Simulation summary

Within r2SCAN on HSE06 geometries, substitutional tungsten in C [Fd-3m, no. 227] (charge 0, spin 1, about Td symmetry, nucleus: C with 3 C at 1.50 Å and 1 W at 1.87 Å, 1.87 Å from the atom with the most spin, mean of 4 alike) is found to have a net spin within the atom's Voronoi cell of 0.045 electrons.
A metal with a share of the trapped electrons at interstitial H (charge -1; with two electrons trapped on metals) in amorphous Ga-Zn oxide (Ga:Zn = 5:1) was studied in HSE06 ΔSCF on r2SCAN geometries (remark: not checked against measurements; a learned potential made the glass; without the cell's charged background, about 0.2 eV higher per unit of positive charge; some sites may ionize in a larger cell; most sites include a lasting rearrangement of the glass), where its site-averaged Zn 2p CLS (9 Zn sites, site BE minus mean Zn BE in the defect-free film) equals -0.15 eV, its min. ΔBE(Zn 2p) (9 Zn sites, vs. mean Zn BE of the defect-free film) equals -0.78 eV and its highest zinc 2p binding-energy shift among the 9 sites occupied by zinc, with that element's mean in the defect-free film taken as zero equals 0.74 eV.
Within rev-vdW-DF2, WO$_{2}$Cl$_{2}$ adsorbed on the silicon-terminated (112) face of tetragonal WSi$_{2}$ already covered with 12.1 oxygen atoms per square nanometer (surface cell area 1.24 nm²) (remark: the surface itself rearranges; the layer rearranges into a higher form than its reference, and a lower one may exist; an adsorbed state may be short-lived; it may split as it lands; may include a further rebuilding of the surface) is found to have a nearest-neighbour W_ads–Si_surf distance of 2.61 Å, a minimum W(ads)-W(surf) bond distance of 2.68 Å, a nearest-neighbour Cl_ads–Si_surf distance of 2.11 Å, a nearest-neighbour O_ads–Si_surf distance of 1.68 Å, a d$_{max}$(W-Cl) within the adsorbate of 2.68 Å and an adsorbate W–O bond length of 1.88 Å.
the product-side complex in the gas-phase protolytic ligand exchange Si(OCH$_{3}$)$_{3}$(OH) + H$_{2}$O → Si(OCH$_{3}$)$_{2}$(OH)$_{2}$ + CH$_{3}$OH (spin singlet) was studied in ωB97X-D3(BJ), where its r_Si–O (bond cleaved in the reaction) equals 3.36 Å, its Mayer bond order for the silicon–oxygen bond that undergoes cleavage in the reaction equals 0.03, its r_H–O (bond cleaved in the reaction) equals 2.74 Å, its Mayer bond order for the hydrogen–oxygen bond that undergoes cleavage in the reaction equals 0.00, its silicon–oxygen distance for the bond that the reaction forms equals 1.62 Å and its Si-O MBO (bond formed on reaction) equals 1.33.
the reactant complex of the gas-phase reaction MoCp2 + SiH3NHSiH3 → MoH(N(SiH3)2)Cp2 (triplet; second reactant: a molecular model of an imide bridge; surface modeled: silicon nitride) was studied in PBE0-D3(BJ)//ωB97X-D3(BJ) (remark: not checked against measurements), where its ΔH(298 K) relative to separated reactants equals -29.6 kJ/mol.
the gas-phase ligand exchange Cu(P(CH3)3)(acac) + Al(CH3)3 → Cu(P(CH3)3)(CH3) + Al(acac)(CH3)2 (acac: acetylacetonate) was studied in ωB97X-D3(BJ), where its newly formed Cu–C bond distance in product 1 equals 1.94 Å, its Cu-C Mayer BO (bond formed, product 1) equals 1.05, its q$_{Hirshfeld}$(Cu) in product 1 equals 0.18 e, its length of the newly formed Al–O bond in the second product equals 1.85 Å, its Mayer bond order of the new Al-O bond in the second product equals 1.34 and its Al Hirshfeld charge (product 2) equals 0.50 e.
Within ωB97X-D3(BJ), the reactant complex of the gas-phase ligand exchange Rh(EtCp)(cod) + Al(CH3)3 → Rh(CH3)(cod) + Al(EtCp)(CH3)2 (singlet; cod: 1,5-cyclooctadiene) is found to have a r_Rh–C (bond cleaved in the reaction) of 2.20 Å, a Mayer bond order for the rhodium–carbon bond that undergoes cleavage in the reaction of 1.69, a r_Al–C (bond cleaved in the reaction) of 1.96 Å, a Mayer bond order for the aluminum–carbon bond that undergoes cleavage in the reaction of 1.06, a rhodium–carbon distance for the bond that the reaction forms of 5.14 Å and a Rh-C MBO (bond formed on reaction) of 0.00.
An O atom (bonded to 4 Zn at 1.96 to 2.01 Å) in amorphous In-Zn oxide (In:Zn = 1:3) (defect-free, quenched sample 7) was studied in r2SCAN with semicore states (remark: such values missed their lab check; a learned potential made the glass), where its ¹⁷O quadrupolar coupling constant C_Q equals -1.45 MHz.
Within r2SCAN+rVV10, the reaction Si2H6(g) → SiH3* + SiH3* (dissociative adsorption) at the two atoms of one dimer (bare As and bare As) on clean GaAs(001)-β2(2×4) (the dimer is a top one, 2.55 nm² cell) (remark: not checked against measurements) is found to have a reactant adsorption energy (negative if bound) of -0.51 eV and an energy of reaction, from isolated reactants to product of 0.85 eV.
the dissociation of adsorbed MoOCl$_{4}$ into adsorbed MoCl$_{4}$ and O on NH-precovered Mo(321) (10.8 NH per nm²) (surface cell area 1.11 nm²) was studied in optB88-vdW//rev-vdW-DF2 (remark: the same calculation in rev-vdW-DF2 missed its lab check on clean surfaces' barriers; the layer rearranges into a higher form than its reference, and a lower one may exist; only an estimate, as no saddle converged; the clean surface's value is doubtful), where its transition-state destabilisation relative to the clean surface, both energies referenced to the gas (positive = less stable) equals 3.31 eV.
Within rev-vdW-DF2, Zr in place of one Ni atom 4.0 Å below the ferromagnetic Ni(111) surface (remark: this method missed its lab check on pure metals) is found to have an energy to replace one nickel atom with zirconium, using solid zirconium and ferromagnetic solid nickel as reservoirs of -0.90 eV.
A Ga atom (bonded to 5 O; 3.00 Å from the defect) at interstitial H (charge -1; as H on metal; nearest metals Ga at 1.6 Å, Ga at 2.1 Å, In at 2.9 Å, Ga at 3.0 Å and Ga at 3.0 Å) in amorphous InGaO_x (In/Ga = 1/5) was studied in LAK on r2SCAN geometries (remark: such values missed their lab check; a learned potential made the glass; usually not the lowest form at this charge), where its gallium-71 quadrupolar coupling C_Q equals -12.3 MHz.